At the PBEsol level, V6CoNi (Pm-3) (+1% uniaxial strain along [001]) shows an atomic volume of 12.2 Å³/atom.